monoclinic HfO$_{2}$ [No. 14], $\mathrm{N_{i}}$ defect, charge 0, spin 1/2, about C1 symmetry, nucleus: Hf with 7 O at 2.09 to 2.29 Å and 1 N at 2.19 Å, 2.19 Å from the atom with the most spin; r2SCAN on HSE06 geometries (remark: the isotropic part lacks core polarization); isotropic ¹⁷⁷Hf hyperfine coupling a -12.1 MHz; axial ¹⁷⁷Hf hyperfine coupling b (A∥ = a + 2b) 0.73 MHz